According to rev-vdW-DF2, the band of the Hf-Cl stretch of Cl bonded to Hf (mixed with the Hf-O stretch of OH bonded to Hf and Si; the lower in wavenumber of 2 such; one mode per cell) at the reacting site after the step O-HfCl3* + MeOH → O-HfCl2(OMe)* + HCl (earlier: HfCl4 binds at O-H and loses Cl as HCl) on α-cristobalite SiO2(101) with 4.9 single silanols per nm² (1.6 nm² cell) (remark: such values missed their lab check in r2SCAN+rVV10; the product may have lower forms; less sure, as it couples to atoms that were held) has a harm. freq. of 318 1/cm.